Calculated properties

Substitutional aluminum on the cadmium site (AlCd) in Mg3CdTe4 in P-43m (ordered alloy) was studied in r2SCAN+rVV10 (remark: this charge state isn't settled), where its distance from the Al atom to its nearest neighbour, Te (charge 0) equals 2.81 Å, its displacement of the Al atom from the lattice site (charge 0) equals 0.01 Å, its distance from the Al atom to its nearest neighbour, Te (charge -1) equals 2.81 Å and its displacement of the Al atom from the lattice site (charge -1) equals 1.87 Å.